{"formula": "sigma-phase Nb2Pt", "xc": "r2SCAN", "plasma energy ħω_p [eV]": 2.50, "vF,rms [×10⁵ m/s]": 2.06, "bulk resistivity × electron mean free path [×10⁻¹⁶ Ω m²]": 19.0, "plasma frequency along the direction where it is lowest [eV]": 2.02, "maximum plasma energy ħω_p [eV]": 3.26, "ρλ product along the best axis [×10⁻¹⁶ Ω m²]": 12.7}